{"formula": "Ga₇P₄Sb₃", "sg": "No. 8", "case": "Cm ordered phase, 33% dissimilar pairs", "xc": "PET-OMAD-S+D3(BJ) (machine-learned potential)", "E_rel (reference: Cm ordering, 52% unlike pairs) [meV atom⁻¹]": 2.966}